| compound | symmetry | method | formation energy [eV/atom] |
|---|---|---|---|
| Ge3TeSe2 | Pnma | r²SCAN+rVV10 | -0.13 |